DFT results

Within optB86b-vdW on r2SCAN geometries, dissolved Ti in RhAl (space group Pm-3m) (rich limits set by the pure elements or spontaneous vacancies, ignoring other compounds) (remark: the same calculation in r2SCAN missed its lab check) is found to have an equilibrium activation energy for diffusion by the Al vacancy mechanism, relative to its most stable site (Rh-rich limit) of 2.61 eV and an activation energy for Al-vacancy-mediated diffusion at equilibrium under Al-rich conditions, referenced to the most stable site of 4.34 eV.
Within PBEsol on r2SCAN geometries, dissolved Cd in PtAl2 (space group Fm-3m) (rich limits set by the pure elements or spontaneous vacancies, ignoring other compounds) (remark: the same calculation in r2SCAN missed its lab check) is found to have an equilibrium activation energy for diffusion by the Al vacancy mechanism, relative to its most stable site (Pt-rich limit) of 2.00 eV and an activation energy for Al-vacancy-mediated diffusion at equilibrium under Al-rich conditions, referenced to the most stable site of 4.09 eV.
Within RPBE on r2SCAN geometries, Bi in solid solution in AuAl2 (space group Fm-3m, No. 225) (rich limits from the elemental reference phases or the onset of spontaneous vacancy formation, neglecting secondary compound phases) (remark: the same calculation in r2SCAN missed its lab check; this route is in doubt) is found to have an equilibrium activation energy for diffusion by the Al vacancy mechanism, relative to its most stable site (Au-rich limit) of 1.11 eV and an activation energy for Al-vacancy-mediated diffusion at equilibrium under Al-rich conditions, referenced to the most stable site of 2.06 eV.
Ge in solid solution in NbAl3 (space group I4/mmm, No. 139) (rich limits from the elemental reference phases or the onset of spontaneous vacancy formation, neglecting secondary compound phases) was studied in PBEsol on r2SCAN geometries (remark: the same calculation in r2SCAN missed its lab check), where its equilibrium activation energy for diffusion by the Al vacancy mechanism, relative to its most stable site (Nb-rich limit) equals 2.41 eV and its activation energy for Al-vacancy-mediated diffusion at equilibrium under Al-rich conditions, referenced to the most stable site equals 2.98 eV.